Relaxed structures from a DFT study of Al(C2H5)3 adsorbed on Al/Ni-terminated NiAl(110) precovered with 3.0 Me-amd per nm²

They can include metastable forms and reference structures, such as a clean host or a free molecule. Learned potentials proposed many of the starting structures, and made any amorphous part.

A slab (Al57C26H60N10Ni56), relaxed in rev-vdW-DF2 with the first 56 atoms held:
209
Lattice="14.112 0 0 -4.704 11.6418 0 0 0 27.5" pbc="T T F"
Ni 0 0 6
Ni 7.056 0 6
Al 4.704 0.832 6
Al 11.76 0.832 6
Ni 2.352 1.663 6
Ni 9.408 1.663 6
Al 0 2.495 6
Al 7.056 2.495 6
Ni 4.704 3.326 6
Ni 11.76 3.326 6
Al 2.352 4.158 6
Al 9.408 4.158 6
Ni 0 4.989 6
Ni 7.056 4.989 6
Al -2.352 5.821 6
Al 4.704 5.821 6
Ni 2.352 6.652 6
Ni 9.408 6.652 6
Al 0 7.484 6
Al 7.056 7.484 6
Ni -2.352 8.316 6
Ni 4.704 8.316 6
Al 2.352 9.147 6
Al 9.408 9.147 6
Ni 0 9.979 6
Ni 7.056 9.979 6
Al -2.352 10.81 6
Al 4.704 10.81 6
Ni 3.528 0 8.037
Ni 10.584 0 8.037
Al 1.176 0.832 8.037
Al 8.232 0.832 8.037
Ni 5.88 1.663 8.037
Ni 12.936 1.663 8.037
Al 3.528 2.495 8.037
Al 10.584 2.495 8.037
Ni 1.176 3.326 8.037
Ni 8.232 3.326 8.037
Al -1.176 4.158 8.037
Al 5.88 4.158 8.037
Ni 3.528 4.989 8.037
Ni 10.584 4.989 8.037
Al 1.176 5.821 8.037
Al 8.232 5.821 8.037
Ni -1.176 6.652 8.037
Ni 5.88 6.652 8.037
Al 3.528 7.484 8.037
Al 10.584 7.484 8.037
Ni 1.176 8.316 8.037
Ni 8.232 8.316 8.037
Al -1.176 9.147 8.037
Al 5.88 9.147 8.037
Ni -3.528 9.979 8.037
Ni 3.528 9.979 8.037
Al 1.176 10.81 8.037
Al 8.232 10.81 8.037
Al 4.714 0.842 10.021
Al 11.766 0.815 10.011
Ni 9.401 1.626 10.036
Ni 2.377 1.687 10.012
Al -0.002 2.486 10.038
Al 7.058 2.483 10.04
Al 9.403 4.136 9.998
Al 2.359 4.171 10.034
Ni 7.045 4.948 10.017
Al 4.704 5.82 10.025
Ni 2.368 6.689 10.008
Al 7.045 7.451 10.014
Al 2.365 9.155 10.008
Ni 7.048 9.936 10.036
Ni 0.024 10.005 10.008
Al 4.714 10.795 10.046
Ni -4.691 11.611 10.035
Ni 4.701 3.34 10.145
Ni 11.777 3.324 10.077
Ni -0.026 4.991 10.108
Al -2.327 5.824 10.142
Ni 9.431 6.649 10.078
Al -0.014 7.476 10.085
Ni 4.713 8.296 10.144
Al 9.445 9.145 10.118
Al -2.37 10.786 10.084
Ni 2.357 11.636 10.127
Ni -2.367 8.282 10.184
Ni 3.57 0.087 11.907
Ni 12.927 1.596 11.928
Ni 5.877 1.666 11.901
Ni 8.248 3.287 11.918
Ni 1.178 3.358 11.906
Ni 10.479 4.897 11.922
Ni 3.562 5.039 11.918
Ni 5.863 6.595 11.924
Ni 8.125 8.258 11.899
Ni 1.268 8.395 11.915
Ni 3.519 9.953 11.9
Ni 5.909 11.61 11.92
Al 1.195 0.887 12.048
Al -1.089 9.23 12.048
Al 10.571 2.44 12.11
Al 8.172 5.776 12.098
Al 1.259 5.858 12.081
Al 8.223 10.779 12.091
Ni -1.098 6.655 12.178
Ni -3.48 9.967 12.213
Al -1.198 4.112 12.321
Al 10.545 7.428 12.316
Al 8.248 0.802 12.394
Al 3.522 2.541 12.428
Al 5.893 4.129 12.424
Al 5.849 9.123 12.438
Al 1.193 10.845 12.441
Al 3.542 7.492 12.5
N -0.822 6.506 14.152
N 10.292 7.564 14.242
N -3.563 9.865 14.202
N 8.171 0.45 14.348
H 12.653 2.164 14.348
N -1.154 4.223 14.266
H 10.273 5.478 14.35
H 1.846 0.18 14.388
H 10.258 0.574 14.395
H 1.524 2.741 14.356
N 3.594 2.997 14.374
N 5.804 3.71 14.364
H 7.878 3.942 14.433
H 0.364 8.231 14.365
N 5.756 8.877 14.402
H 7.747 9.508 14.42
H -0.729 10.774 14.432
N 1.287 11.291 14.374
N 3.779 7.637 14.466
H 2.122 6.375 14.62
H -1.365 8.468 14.691
C -0.526 7.764 14.825
C -0.913 5.395 14.878
C 10.319 8.743 14.882
C 7.077 0.084 15.023
C 12.779 3.009 15.049
C 4.688 3.401 15.032
C 10.068 6.342 15.006
C -3.435 11.094 14.977
C 9.41 0.644 15.098
C 2.323 2.937 15.091
C 7.027 3.92 15.133
C 4.786 8.26 15.088
C 6.945 9.29 15.143
C 0.05 11.121 15.127
H -4.42 11.555 15.199
H 9.02 6.25 15.348
C 2.804 6.926 15.286
H 4.393 0.435 15.548
H 9.46 1.64 15.579
H 2.073 3.892 15.586
H -0.458 2.77 15.685
H 11.88 3.048 15.692
H 7.016 4.88 15.684
H 6.785 10.201 15.747
H 2.298 2.124 15.846
H 7.318 8.487 15.801
H 7.215 3.105 15.853
H 10.732 6.263 15.882
H 2.187 7.607 15.9
H -0.338 7.667 15.905
H 0.142 10.382 15.944
H -2.892 10.948 15.927
H 4.853 11.51 15.866
H 3.28 6.184 15.954
C -0.719 5.429 16.381
C 10.103 8.792 16.38
C 7.066 0.14 16.535
C 4.692 3.524 16.54
H 0.32 5.695 16.635
C 4.846 8.24 16.6
H 9.564 7.909 16.739
H 9.527 9.681 16.668
H 12.504 0.604 16.769
H -0.934 4.46 16.838
H 5.056 4.519 16.843
H 6.081 0.439 16.914
H 7.815 0.838 16.926
H -1.371 6.174 16.859
H -3.043 8.836 16.914
H 5.384 2.79 16.982
H 3.707 3.365 16.983
H 5.343 7.321 16.959
H 3.841 8.257 17.039
H 5.407 9.094 16.995
H 2.579 10.784 16.957
H 3.415 0.779 17.597
C 12.214 0.558 17.832
H 11.114 0.478 17.86
H 1.648 4.132 17.984
H 12.292 2.704 18.208
H -3.454 11.188 18.155
H 7.914 11.256 18.233
C 3.189 0.428 18.616
C 12.733 1.777 18.614
Al 0.588 1.949 18.743
H -0.984 11.112 18.749
C 1.675 0.301 18.84
C 1.422 3.729 18.991
H 3.646 1.151 19.31
H -0.419 4.888 19.313
H 2.41 3.61 19.472
H 12.36 1.729 19.657
C 0.574 4.751 19.768
H 1.049 5.745 19.813
H -3.221 11.528 19.851
H 0.404 4.43 20.808

A slab (Al57C26H60N10Ni56), relaxed in rev-vdW-DF2 with the first 56 atoms held:
209
Lattice="14.112 0 0 -4.704 11.6418 0 0 0 27.5" pbc="T T F"
Ni 0 0 6
Ni 7.056 0 6
Al 4.704 0.832 6
Al 11.76 0.832 6
Ni 2.352 1.663 6
Ni 9.408 1.663 6
Al 0 2.495 6
Al 7.056 2.495 6
Ni 4.704 3.326 6
Ni 11.76 3.326 6
Al 2.352 4.158 6
Al 9.408 4.158 6
Ni 0 4.989 6
Ni 7.056 4.989 6
Al -2.352 5.821 6
Al 4.704 5.821 6
Ni 2.352 6.652 6
Ni 9.408 6.652 6
Al 0 7.484 6
Al 7.056 7.484 6
Ni -2.352 8.316 6
Ni 4.704 8.316 6
Al 2.352 9.147 6
Al 9.408 9.147 6
Ni 0 9.979 6
Ni 7.056 9.979 6
Al -2.352 10.81 6
Al 4.704 10.81 6
Ni 3.528 0 8.037
Ni 10.584 0 8.037
Al 1.176 0.832 8.037
Al 8.232 0.832 8.037
Ni 5.88 1.663 8.037
Ni 12.936 1.663 8.037
Al 3.528 2.495 8.037
Al 10.584 2.495 8.037
Ni 1.176 3.326 8.037
Ni 8.232 3.326 8.037
Al -1.176 4.158 8.037
Al 5.88 4.158 8.037
Ni 3.528 4.989 8.037
Ni 10.584 4.989 8.037
Al 1.176 5.821 8.037
Al 8.232 5.821 8.037
Ni -1.176 6.652 8.037
Ni 5.88 6.652 8.037
Al 3.528 7.484 8.037
Al 10.584 7.484 8.037
Ni 1.176 8.316 8.037
Ni 8.232 8.316 8.037
Al -1.176 9.147 8.037
Al 5.88 9.147 8.037
Ni -3.528 9.979 8.037
Ni 3.528 9.979 8.037
Al 1.176 10.81 8.037
Al 8.232 10.81 8.037
Ni 0.031 0.011 9.996
Al 11.759 0.857 9.958
Al -0.004 2.502 10.021
Al 7.052 2.534 10.022
Ni 4.675 3.349 10.021
Al 2.331 4.163 10.018
Ni 2.336 6.646 9.98
Ni 9.394 6.666 10.028
Al -0.016 7.462 10.04
Ni -2.345 8.296 10.045
Al 9.396 9.146 9.987
Al -2.354 10.794 10.012
Al 4.706 0.843 10.058
Ni 2.35 1.66 10.107
Ni 9.377 1.69 10.074
Ni 11.784 3.369 10.054
Al 9.417 4.198 10.062
Ni -0.022 4.989 10.137
Ni 7.044 5.034 10.058
Al 11.722 5.811 10.06
Al 4.726 5.876 10.097
Al 7.018 7.497 10.107
Al 2.36 9.178 10.09
Ni 0 9.958 10.138
Ni 7.009 9.985 10.059
Al 4.654 10.836 10.129
Ni 7.045 0.019 10.177
Ni 4.712 8.378 10.167
Ni 10.689 0.144 11.872
Ni 5.905 1.74 11.922
Ni 12.91 1.652 11.865
Ni 1.157 3.321 11.878
Ni 8.188 3.411 11.934
Ni 3.447 4.954 11.899
Ni -1.202 6.598 11.935
Ni 1.125 8.232 11.917
Ni 8.305 8.382 11.909
Ni -3.538 9.929 11.875
Ni -1.24 11.615 11.866
Al 8.277 10.847 12.008
Al 10.586 2.595 12.069
Al 5.828 4.185 12.102
Ni 10.577 5.046 12.105
Al 3.431 7.433 12.05
Al 8.232 5.877 12.16
Ni 5.846 6.814 12.212
Al 10.572 7.476 12.168
Ni 3.427 10.034 12.167
Al 1.141 0.803 12.309
Al 8.274 0.935 12.326
Al -1.206 9.097 12.332
Al 5.912 9.301 12.304
Al 1.073 10.837 12.32
Al 3.473 2.474 12.354
Al -1.189 4.137 12.435
Al 1.141 5.787 12.531
H 12.584 1.818 14.089
N 3.367 10.214 14.14
N 1.492 0.613 14.242
N 8.726 0.77 14.219
H 5.807 1.382 14.162
N 5.761 7.08 14.183
N 6.281 9.313 14.21
N 0.434 11.039 14.204
H 6.831 11.326 14.217
N 3.037 2.328 14.302
N -0.602 3.686 14.283
H 1.98 8.684 14.327
N -0.84 9.108 14.273
H 9.69 10.56 14.263
H 9.233 2.79 14.353
H 3.636 4.266 14.43
H -1.659 7.19 14.373
N 0.928 5.419 14.494
H 4.1 5.91 14.506
H 5.628 5.036 14.614
H 10.127 8.535 14.734
H 2.41 6.813 14.791
H 3.625 8.254 14.843
C 5.545 0.608 14.911
C 2.295 1.421 14.936
C 12.942 2.486 14.894
C 5.13 5.98 14.872
H 8.459 8.086 14.86
C 6.045 8.176 14.878
C 2.872 9.06 14.851
C -0.201 10.087 14.907
C 6.802 10.475 14.917
C 3.759 11.259 14.852
C 9.124 1.918 15.015
H 7.759 4.207 14.957
C 0.197 4.443 15.041
C -3.825 11.156 14.966
C 3.668 3.38 15.068
Al 9.768 5.937 15.145
C -1.323 7.981 15.061
H 4.727 3.164 15.303
C 9.443 7.914 15.329
H 7.823 10.297 15.286
C 1.741 6.209 15.399
H -3.074 10.47 15.393
H 6.427 0.461 15.544
H 4.736 1.01 15.528
H 10.093 1.763 15.523
H -0.421 1.921 15.465
H 12.084 2.719 15.545
H 7.332 5.817 15.463
C 8.062 5.019 15.634
H -1.894 5.272 15.703
H -0.539 7.549 15.698
H -2.17 8.258 15.705
H 8.368 2.182 15.774
H 6.18 10.781 15.768
H -4.484 11.502 15.783
H 2.594 9.26 15.898
H 3.143 3.619 16.003
H 5.113 6.068 15.97
H 1.151 6.894 16.035
H 2.364 5.596 16.069
C 11.266 5.201 16.241
H 11.042 4.122 16.325
C 2.346 1.266 16.441
C 6.079 8.148 16.393
C -0.162 10.064 16.418
C 3.886 11.174 16.365
C 0.278 4.234 16.537
H 2.519 0.215 16.701
H 4.278 10.202 16.681
H 9.253 0.311 16.753
H 1.267 3.856 16.837
H 6.606 7.259 16.759
H 5.059 8.123 16.81
C 9.438 8.395 16.792
H 6.589 9.026 16.798
H 0.461 9.217 16.751
H -1.161 9.894 16.845
H 0.257 10.979 16.847
H 1.383 1.54 16.902
H 3.135 1.864 16.907
H -0.488 3.547 16.902
H 9.007 9.407 16.916
H 2.912 11.308 16.865
C 7.969 4.56 17.098
H 0.135 5.193 17.053
H 10.455 8.437 17.213
H 6.989 4.101 17.338
H 8.742 3.818 17.357
H 8.864 7.728 17.456
H -2.276 6.793 17.647
C 11.428 5.77 17.661
H 8.103 5.399 17.802
H 10.475 5.819 18.211
H -1.996 5.164 18.281

A slab (Al57C26H60N10Ni56), relaxed in rev-vdW-DF2 with the first 56 atoms held:
209
Lattice="14.112 0 0 -4.704 11.6418 0 0 0 27.5" pbc="T T F"
Ni 0 0 6
Ni 7.056 0 6
Al 4.704 0.832 6
Al 11.76 0.832 6
Ni 2.352 1.663 6
Ni 9.408 1.663 6
Al 0 2.495 6
Al 7.056 2.495 6
Ni 4.704 3.326 6
Ni 11.76 3.326 6
Al 2.352 4.158 6
Al 9.408 4.158 6
Ni 0 4.989 6
Ni 7.056 4.989 6
Al -2.352 5.821 6
Al 4.704 5.821 6
Ni 2.352 6.652 6
Ni 9.408 6.652 6
Al 0 7.484 6
Al 7.056 7.484 6
Ni -2.352 8.316 6
Ni 4.704 8.316 6
Al 2.352 9.147 6
Al 9.408 9.147 6
Ni 0 9.979 6
Ni 7.056 9.979 6
Al -2.352 10.81 6
Al 4.704 10.81 6
Ni 3.528 0 8.037
Ni 10.584 0 8.037
Al 1.176 0.832 8.037
Al 8.232 0.832 8.037
Ni 5.88 1.663 8.037
Ni 12.936 1.663 8.037
Al 3.528 2.495 8.037
Al 10.584 2.495 8.037
Ni 1.176 3.326 8.037
Ni 8.232 3.326 8.037
Al -1.176 4.158 8.037
Al 5.88 4.158 8.037
Ni 3.528 4.989 8.037
Ni 10.584 4.989 8.037
Al 1.176 5.821 8.037
Al 8.232 5.821 8.037
Ni -1.176 6.652 8.037
Ni 5.88 6.652 8.037
Al 3.528 7.484 8.037
Al 10.584 7.484 8.037
Ni 1.176 8.316 8.037
Ni 8.232 8.316 8.037
Al -1.176 9.147 8.037
Al 5.88 9.147 8.037
Ni -3.528 9.979 8.037
Ni 3.528 9.979 8.037
Al 1.176 10.81 8.037
Al 8.232 10.81 8.037
Al 4.714 0.842 10.021
Al 11.765 0.815 10.01
Ni 9.399 1.626 10.036
Ni 2.378 1.689 10.011
Al -0.003 2.487 10.037
Al 7.058 2.484 10.04
Al 9.403 4.136 9.999
Al 2.359 4.173 10.033
Ni 7.044 4.948 10.017
Al 4.704 5.82 10.025
Ni 2.367 6.69 10.009
Al 7.044 7.45 10.014
Al 2.364 9.155 10.008
Ni 7.047 9.936 10.034
Ni 0.024 10.005 10.008
Al 4.713 10.796 10.045
Ni -4.691 11.612 10.034
Ni 4.701 3.341 10.146
Ni 11.777 3.326 10.079
Ni -0.026 4.993 10.107
Al -2.327 5.826 10.145
Ni 9.431 6.65 10.076
Al -0.016 7.476 10.087
Ni 4.712 8.296 10.145
Al 9.445 9.146 10.116
Al -2.368 10.789 10.082
Ni 2.357 11.636 10.127
Ni -2.367 8.285 10.185
Ni 3.571 0.09 11.908
Ni 12.926 1.596 11.925
Ni 5.877 1.667 11.904
Ni 8.245 3.287 11.92
Ni 1.178 3.36 11.904
Ni 10.477 4.9 11.923
Ni 3.562 5.04 11.918
Ni 5.862 6.593 11.924
Ni 8.126 8.259 11.897
Ni 1.265 8.397 11.915
Ni 3.517 9.956 11.9
Ni 5.908 11.611 11.919
Al 1.195 0.891 12.044
Al 10.569 2.441 12.109
Al 8.172 5.777 12.099
Al 1.256 5.859 12.083
Al -1.089 9.232 12.052
Al 8.221 10.78 12.088
Ni -1.098 6.662 12.188
Ni -3.477 9.975 12.205
Al -1.197 4.114 12.316
Al 10.545 7.431 12.315
Al 8.247 0.803 12.399
Al 3.521 2.543 12.431
Al 5.892 4.129 12.432
Al 5.848 9.123 12.431
Al 1.191 10.847 12.448
Al 3.539 7.493 12.495
N -0.83 6.498 14.168
N 10.28 7.582 14.242
N -3.558 9.884 14.192
H 12.75 2.14 14.336
N -1.182 4.216 14.256
H 0.306 8.253 14.314
H 1.868 0.192 14.38
N 8.179 0.442 14.353
H 10.265 0.578 14.392
H 1.509 2.77 14.35
N 3.583 3.004 14.374
N 5.796 3.71 14.372
H 7.869 3.955 14.443
H 10.251 5.498 14.374
N 5.757 8.867 14.393
H 7.747 9.498 14.409
N 1.294 11.283 14.383
N 3.775 7.637 14.46
H -0.719 10.754 14.452
H 2.097 6.401 14.614
H -1.38 8.424 14.848
C -0.968 5.384 14.883
C -0.511 7.743 14.854
C 10.308 8.767 14.87
C 7.086 0.073 15.029
C 12.756 2.997 15.034
C 4.677 3.398 15.036
C 10.037 6.37 15.016
C -3.429 11.114 14.964
C 9.42 0.641 15.099
C 2.31 2.943 15.089
C 7.019 3.909 15.144
C 4.787 8.249 15.081
C 6.949 9.267 15.132
C 0.061 11.109 15.142
H -4.409 11.587 15.174
H 8.981 6.285 15.337
C 2.795 6.932 15.279
H 4.401 0.423 15.563
H 9.465 1.636 15.583
H 11.793 2.982 15.579
H 2.07 3.892 15.601
H 7.002 4.853 15.722
H 2.275 2.122 15.829
H -0.539 2.827 15.758
H 7.215 3.076 15.841
H 7.325 8.454 15.777
H 6.79 10.167 15.753
H 3.265 6.174 15.932
H 10.682 6.299 15.907
H -0.18 7.611 15.896
H 2.196 7.615 15.907
H -2.892 10.969 15.92
H 4.871 11.505 15.865
H 0.161 10.373 15.962
C -0.873 5.396 16.398
C 10.058 8.828 16.363
C 7.074 0.124 16.541
C 4.679 3.508 16.545
C 4.861 8.215 16.593
H 9.472 9.728 16.608
H 0.179 5.327 16.725
H 9.495 7.961 16.722
H -1.407 4.545 16.832
H -1.296 6.31 16.831
H 12.422 0.155 16.873
H 6.102 0.47 16.913
H 7.851 0.784 16.94
H 5.017 4.509 16.857
H 5.382 7.303 16.936
H -3.099 8.861 16.918
H 5.391 2.789 16.979
H 3.697 3.317 16.986
H 3.862 8.207 17.042
H 5.41 9.076 16.991
H 2.532 10.757 16.962
H 0.447 1.303 17.508
H 3.242 0.688 17.614
H 12.004 1.665 17.69
C 12.492 0.687 17.835
C -0.158 0.815 18.293
H -1.577 9.939 18.514
H 11.88 0.123 18.559
C 3.423 0.451 18.674
H 4.516 0.401 18.813
Al -3.964 10.81 18.923
H 8.248 9.092 18.965
H 10.324 7.593 19.148
C -1.989 10.792 19.088
H -0.1 1.512 19.155
H 3.063 1.314 19.257
C 9.072 9.325 19.665
C 9.838 8.041 20.029
H -1.747 10.55 20.141
H 9.184 7.267 20.464
H 8.559 9.716 20.565
H 10.636 8.239 20.761

A slab (Al57C26H60N10Ni56), relaxed in rev-vdW-DF2 with the first 56 atoms held:
209
Lattice="14.112 0 0 -4.704 11.6418 0 0 0 27.5" pbc="T T F"
Ni 0 0 6
Ni 7.056 0 6
Al 4.704 0.832 6
Al 11.76 0.832 6
Ni 2.352 1.663 6
Ni 9.408 1.663 6
Al 0 2.495 6
Al 7.056 2.495 6
Ni 4.704 3.326 6
Ni 11.76 3.326 6
Al 2.352 4.158 6
Al 9.408 4.158 6
Ni 0 4.989 6
Ni 7.056 4.989 6
Al -2.352 5.821 6
Al 4.704 5.821 6
Ni 2.352 6.652 6
Ni 9.408 6.652 6
Al 0 7.484 6
Al 7.056 7.484 6
Ni -2.352 8.316 6
Ni 4.704 8.316 6
Al 2.352 9.147 6
Al 9.408 9.147 6
Ni 0 9.979 6
Ni 7.056 9.979 6
Al -2.352 10.81 6
Al 4.704 10.81 6
Ni 3.528 0 8.037
Ni 10.584 0 8.037
Al 1.176 0.832 8.037
Al 8.232 0.832 8.037
Ni 5.88 1.663 8.037
Ni 12.936 1.663 8.037
Al 3.528 2.495 8.037
Al 10.584 2.495 8.037
Ni 1.176 3.326 8.037
Ni 8.232 3.326 8.037
Al -1.176 4.158 8.037
Al 5.88 4.158 8.037
Ni 3.528 4.989 8.037
Ni 10.584 4.989 8.037
Al 1.176 5.821 8.037
Al 8.232 5.821 8.037
Ni -1.176 6.652 8.037
Ni 5.88 6.652 8.037
Al 3.528 7.484 8.037
Al 10.584 7.484 8.037
Ni 1.176 8.316 8.037
Ni 8.232 8.316 8.037
Al -1.176 9.147 8.037
Al 5.88 9.147 8.037
Ni -3.528 9.979 8.037
Ni 3.528 9.979 8.037
Al 1.176 10.81 8.037
Al 8.232 10.81 8.037
Ni 0.007 0.013 10.018
Al 4.705 0.825 10.03
Al 7.064 2.498 10.026
Ni 11.809 3.357 10.03
Al 2.329 4.146 10.037
Al 9.424 4.169 9.977
Ni 7.023 4.979 9.994
Al 4.694 5.833 9.974
Ni 2.294 6.632 9.995
Al 7.068 7.495 10.006
Al 2.335 9.146 10.014
Ni 0.005 9.986 10.032
Al 11.738 0.817 10.072
Ni 9.385 1.631 10.088
Ni 2.382 1.652 10.053
Al 0.029 2.511 10.051
Ni 4.699 3.331 10.103
Al -2.318 5.863 10.148
Ni 9.452 6.693 10.081
Al -0.045 7.483 10.098
Ni 4.716 8.348 10.053
Al 9.409 9.179 10.075
Ni 7.024 9.981 10.11
Al -2.375 10.804 10.067
Al 4.707 10.818 10.087
Ni 2.351 11.637 10.145
Ni -0.015 4.996 10.234
Ni -2.382 8.326 10.154
Ni 3.572 5.009 11.835
Ni 5.844 6.655 11.849
Ni 3.547 0.034 11.93
Ni 5.875 1.699 11.865
Ni 12.966 1.681 11.904
Ni 8.259 3.392 11.874
Ni 10.492 4.949 11.918
Ni 8.167 8.326 11.943
Ni 1.196 8.365 11.943
Ni 3.448 9.947 11.913
Al 10.603 2.52 12.013
Ni 1.259 3.282 11.975
Al 8.156 5.836 12.01
Al 3.457 7.447 12.009
Al -1.161 9.255 12.149
Ni -3.556 9.993 12.092
Al 8.271 10.826 12.135
Ni 5.861 11.585 12.107
Al 1.175 0.823 12.173
Ni -1.159 6.809 12.203
Al -1.227 4.156 12.316
Al 1.176 5.81 12.282
Al 5.82 9.066 12.313
Al 8.205 0.914 12.352
Al 3.6 2.518 12.394
Al 5.904 4.206 12.356
Al 10.494 7.486 12.376
Al 1.196 10.868 12.442
N 1.232 4.899 14.08
H 3.28 5.331 14.08
N 5.045 9.261 14.106
N 5.751 11.434 14.057
H 8.658 3.136 14.2
N 10.528 6.721 14.192
N -1.298 6.986 14.221
N 7.793 1.231 14.281
N 4.13 2.498 14.32
N -0.944 4.114 14.264
N 5.638 4.253 14.319
H 8.473 6.443 14.26
H 4.547 7.247 14.256
H 2.835 0.874 14.413
H 10.543 1.846 14.36
H 6.521 6.135 14.41
H 0.693 7.585 14.424
N 1.606 11.1 14.382
H 12.085 1.007 14.463
H 11.137 3.759 14.508
H 0.237 9.587 14.584
C 11.021 0.929 14.727
H 8.326 8.526 14.717
C 0.228 4.38 14.822
C 2.462 5.189 14.807
C 5.286 10.417 14.756
C 9.349 6.25 14.894
C -2.431 6.793 14.881
C 4.529 8.149 14.887
Al -4.25 10.598 14.894
C 7.023 0.402 14.992
C 8.246 2.446 14.958
C 4.912 3.353 14.984
H -1.688 10.585 14.952
C 3.483 1.449 15.086
H -0.314 1.529 15.053
C 12.049 3.752 15.123
H 9.393 5.162 15.084
C 6.242 5.324 15.098
C -0.155 7.311 15.064
H 3.484 8.307 15.209
H 7.432 9.923 15.216
C 0.955 10.113 15.213
H -2.286 8.996 15.284
H 7.414 2.966 15.443
H 2.37 6.12 15.402
C 8.36 9.372 15.422
H 4.204 0.739 15.519
H 2.744 4.37 15.474
C -2.44 10.048 15.542
H 12.177 2.762 15.575
H 7.149 4.999 15.64
H 1.667 9.365 15.61
C 0.144 0.786 15.723
H 9.027 2.257 15.714
H 0.153 6.47 15.696
H -0.387 8.145 15.743
H 10.932 0.907 15.822
H 5.544 5.746 15.837
H 9.159 6.775 15.838
H 5.153 7.941 15.773
H 1.149 1.179 15.921
H 2.853 1.85 15.895
H 11.901 4.471 15.935
H 0.397 10.545 16.057
C 5.046 10.477 16.244
C 0.471 4.093 16.286
H 1.14 3.224 16.378
C -2.448 6.713 16.398
C 6.934 0.518 16.5
C 4.944 3.376 16.5
H 4.131 9.928 16.499
H 4.938 11.5 16.613
H 5.93 0.843 16.809
H -0.45 3.842 16.817
H 0.951 4.937 16.801
H 10.837 6.099 16.765
H -1.514 6.306 16.801
H -2.572 7.72 16.825
H 5.873 9.999 16.792
H 7.661 1.222 16.913
H 4.513 2.478 16.948
H 5.968 3.497 16.878
H 4.37 4.239 16.875
C 8.34 8.874 16.877
H 12.534 0.215 16.981
C -2.217 10.291 17.042
H 2.396 11.182 16.97
C 13.515 0.708 17.067
H 7.542 8.127 17.066
H 9.289 8.397 17.172
H -2.28 11.364 17.292
H -1.229 9.94 17.406
H 13.333 1.699 17.527
H 8.182 9.695 17.592
H -2.974 9.79 17.669
H -0.023 0.124 17.804
